Computed values

formula & space group & system & method & remark & result \\
\hline
T-phase (P42/nmc) HfO$_2$ (101) film with 6 layers of metal ions and vacuum on both sides & - & indexed on a 3.6 × 3.6 × 5.2 Å cell, bare, doped with 2 Gd for Hf and 1 O vacancy per 45 Å² cell, dopants in the outermost cation layer & r2SCAN+rVV10 & not checked against measurements; the doped film is only metastable & ΔE$_{sol}$ (host + bixbyite Gd$_2$O$_3$ → doped host + monoclinic HfO$_2$) -0.984 eV per Gd; vacuum-level offset of the doped film minus that of the undoped film (dopant-side face relative to the opposite face) -0.14 eV \\
LuZn$_{12}$ & I4/mmm & r2SCAN structure & HSE06 + Boltzmann transport with a constant relaxation time & the same calculation in r2SCAN missed its lab check on Hall coefficients for a constant mean free path; the mean Hall coefficient's sign depends on the scattering that is assumed & low-field Hall coefficient R$_0$ for H ∥ a at T = 295 K -2.46 ×10⁻¹⁰ m³/C; 295 K low-field ordinary Hall coefficient (B along c, electrons negative, holes positive) 1.26 ×10⁻¹⁰ m³/C; direction-averaged ordinary low-field Hall coefficient R$_H$ at 295 K (negative for electrons) -1.22 ×10⁻¹⁰ m³/C \\